LiNbO3-type MgSnO₃, (11-23) face | DFT (r2SCAN) (remark: may be polar) | γ_surf 2.01 J/m2